Calculated properties

SrZnOS [No. 160] | rev-vdW-DF2 | formation energy: -1.93 eV/atom
zinc-blende GaN [F-43m], temperature: 300, grain: 20 | Boltzmann equation in r2SCAN | mean lattice thermal conductivity at 300 K by the Boltzmann equation in r2SCAN: 224.04 W/(m K) | lattice thermal conductivity in its worst direction at 300 K by the Boltzmann equation in r2SCAN: 224.04 W/(m K) | ratio of the best direction's lattice thermal conductivity to the worst's at 300 K by the Boltzmann equation in r2SCAN: 1.00 | mean width of the phonons, as a share of their frequency, at 300 K by the Boltzmann equation in r2SCAN: 0.16 % | share of the lattice thermal conductivity that is tunnelling between modes at 300 K by the Boltzmann equation in r2SCAN: 0.55 % | mean lattice thermal conductivity in r2SCAN at 300 K in grains of 20 nm: 22.5 W/(m K) [lab value: GaN (hexagonal, P63mc): thermal conductivity = 210 W/(m K)]
TlIn2S4 [No. 227] | r2SCAN, harmonic | lowest optical phonon at Γ (negative if imaginary) by r2SCAN: 50 cm⁻¹ | highest phonon at Γ without the LO shift by r2SCAN: 311 cm⁻¹ | lowest phonon among the waves that double the cell (negative if imaginary) by r2SCAN: -77 cm⁻¹ | most imaginary phonon (negative, or 0 if there is none) by r2SCAN: -77 cm⁻¹ | top of the phonon spectrum by r2SCAN: 321 cm⁻¹
AgGaGe2P4 [No. 82] | HSE06 | calculated least direct gap: 1.22 eV | calculated band gap with spin-orbit coupling: 1.16 eV
YZr3Rh3PtSb4 [No. 160] | HSE06 | calculated least direct gap: 1.43 eV | calculated band gap with spin-orbit coupling: 1.34 eV
Fe4CoCu [No. 156] | r2SCAN | bulk modulus: 178 GPa
Mn2PdO6 [No. 60], double counting: following, bands: pbesol, kelvin: 600, wavelength: 633 | PBEsol+DMFT at 600 K with no U on the anions, paramagnetic, at long wavelengths | long-wave refractive index by DMFT: 3.65
HgTiSe2 [No. 164] | r2SCAN+rVV10 | formation energy: -0.94 eV/atom